First-principles data

r²SCAN+D3(BJ) gives monoclinic Cu2GeS3 (Cc) (ε = +1.6% along [001], all other strain components zero) an energy relative to the unstrained structure of 1.947 meV atom⁻¹ and a stress along the uniaxial loading direction (positive for tension) of 2.143 GPa.